Simulation summary

[the RPA on a second structure type (on r2SCAN's orbitals)] fluorite-type AuIn2: ΔE_RPA (rutile − this phase) = 173 meV/atom, abs(ΔE_RPA) relative to the rutile phase = 173 meV/atom